DFT results

We ran r²SCAN+U+rVV10 on Cs2MnPdCl6 in I4/mmm and found that its cell volume per atom is 26.9 Å3/atom.

When BaSrTiGeO6 in F-43m is calculated with HSE06, the theoretical E_g (direct) is 4.31 eV.

When Gd2Mg3Tl3 in Cmmm is calculated with LDA, the magnetic moment is 0.00 μB/atom.

We ran r2SCAN on LaAgBiSb in #129 and found that its magnetic moment is 0.00 μB/atom.

We ran r²SCAN+U on Fe15MoO24 in #164 and found that its cell volume per atom is 10.9 Å3/atom.

We ran PBE on ErPdSi in #62 and found that its enthalpy of formation is -0.99 eV atom⁻¹.

We ran r²SCAN+rVV10 on Cs3Au3As2 in #186 and found that its cell volume per atom is 36.3 Å3/atom.

When MnNiCuIn in F-43m is calculated with r2SCAN, the enthalpy of formation is -0.12 eV atom⁻¹.

We ran r²SCAN+rVV10 on RbRu3O6 in #63 and found that its site magnetic moment (max.) is 1.07 Bohr magnetons, its saturation magnetisation μ_0M_s is 0.38 T, its abs((N_↑ − N_↓)/(N_↑ + N_↓)) at E_F is 100 % and its ferromagnetic stabilization energy relative to the lowest competing magnetic order is 0.0 meV per magnetic atom.

We ran r2SCAN on Ca5Lu4O11 in #12 and found that its enthalpy of formation is -3.50 eV atom⁻¹.

We ran HSE06 on Ba6Hf4O13(OH)2 in #1 and found that its theoretical E_g (direct) is 4.80 eV, its crystallographic density D_x is 7.28 g/cm3 and its decomposition energy (negative if stable) is 30 meV atom⁻¹.

When BaFeH8 in #81 is calculated with r2SCAN, the crystallographic density D_x is 3.64 g/cm3, the decomposition energy (negative if stable) is 111 meV atom⁻¹ and the cohesive energy is 2.67 eV atom⁻¹.